TaN(100) (cubic, clean, distorted), surface N atom (bonded to 4 Ta, and to C of the adsorbate; 0.3 Å above the adsorbate-free surface's top heavy atom) beside intact adsorbed EtCOOH, coverage = 0.65/nm2 by r²SCAN+rVV10 (remark: the thin slab distorts; the surface is metastable, as it has a lower form; at best metastable, as a reacted form is lower) => shortest N-Ta bond distance 2.20 Å, longest N–Ta bond length 2.28 Å, r(N_surf–C_ads) 1.48 Å